Q: What does PBE give for the (10-11) surface of SnGe2 (space group P-3m1) (10.5 Å film, hydrogen-capped)?
A: The theoretical VBM–CBM gap is 0.00 eV.